Calculations on the ligand transfer F* + B(CH3)3 → CH3* + BF(CH3)2, which hands CH3 to a top Ga atom (originally bonded to 3 F and 2 O) on fluorinated β-Ga2O3(010), with 11.6 F per nm² (1.37 nm² cell) with transition-state theory on r²SCAN+rVV10 (remark: this method missed its lab check on barriers; the surface is metastable, as it has a lower form) yield a log10 k (k in s⁻¹) at 150 °C, starting from the adsorbed state of 8.2, a log10 k (k in s⁻¹) at 250 °C, starting from the adsorbed state of 8.9 and a log10 k (k in s⁻¹) at 350 °C, starting from the adsorbed state of 9.5.
Calculations on a Si DB backed by three Si atoms near the Si(001)/HfSiO4 interface (0.5 Å into the Si from interface 2, the lower (001) face of Si against HfSiO4, total charge 0, reaction: Si-H + H2O → Si-OH + H2) with HISS (remark: one path at one site in one model; an end point may not be fully relaxed; not checked against measurements) yield a relative energy of the initial configuration (zero: neutral passivated defect alone + gaseous H2O) of 0.03 eV, an energy of the transition state with respect to a lone neutral passivated site and a free H2O molecule of 1.47 eV and a relative energy of the final state (zero = neutral passivated site alone + H2O gas) of -0.39 eV.
Calculations on Sc incorporated on the La sublattice (Sc_La) in hexagonal La2O3 (charge +1, spin 1/2, about Cs symmetry, nucleus: O with 1 Sc at 2.01 Å and 3 La at 2.45 to 2.62 Å, 3.01 Å from the atom with the most spin, mean of 2 alike) with PBEsol on HSE06 geometries yield an a_iso(¹⁷O) of -3.72 MHz, an anisotropic part b of the ¹⁷O hyperfine interaction (A∥ = a_iso + 2b) of -10.9 MHz, a ¹⁷O quadrupole coupling constant of -1.50 MHz and a spin-up minus spin-down electron count in the atom's Voronoi cell of 0.071 electrons.
Calculations on the gas-phase reaction Cu(iPr-amd) + TiCl4 → CuCl + Ti(iPr-amd)Cl3 (iPr-amd: N,N'-diisopropylacetamidinate) with PBE0-D3(BJ)//ωB97X-D3(BJ) (remark: not checked against measurements) yield a ΔrH(298 K) of -77.7 kJ/mol.